compound, symmetry, case, method, remark, ¹H principal hyperfine coupling constant (smallest in magnitude) [MHz], ¹H A-tensor principal component of second-largest magnitude [MHz], ¹H HFC Azz (principal value of largest magnitude) [MHz]
theta-Al2O3, "C2/m, No. 12", "(H_i + Ga_Al) complex, charge 0, spin 1/2, on the Al site with 4 O at a mean 1.77 Å, about C1 symmetry, nucleus: H with 1 O at 1.49 Å, part of the defect and with the most spin", hybrid DFT (HSE06), this charge is never the stable one, 872, 884, 902